First-principles data

HfTaNb<sub>2</sub>C<sub>4</sub> (space group P-6m2), -2.25% uniaxial strain along [0001], other dimensions held
functional: DFT-PBE
density of states within about 0.2 eV of the Fermi level: 0.311 states/eV per atom
energy relative to the unstrained cell: 13.66 meV/atom
uniaxial stress, positive in tension: -14.80 GPa

Hf<sub>3</sub>Nb<sub>4</sub>C<sub>3</sub>N<sub>4</sub> (space group Cm), +0.5% uniaxial strain along [010]
functional: DFT-PBEsol
computed band gap: 0.00 eV

HfZr<sub>2</sub>GeO<sub>8</sub> (space group P-4m2)
functional: DFT-PBE
remark: doubtful: it includes the strain energy of another functional's geometry
formation energy: -2.83 eV per atom

PdS<sub>2</sub> (space group Pbca)
functional: SCAN
density of states within about 0.4 eV of the Fermi level: 0.166 states/eV per atom